r2SCAN predicts that IrAl (CsCl prototype), Σ5 (310)[001] symmetric tilt GB, Ru on Ir site (replacing the least crowded iridium atom, one solute atom for every 0.85 nm²) (remark: not checked against measurements) has an energy change on moving the solute from a substitutional site in bulk IrAl to the segregation site of 0.44 eV.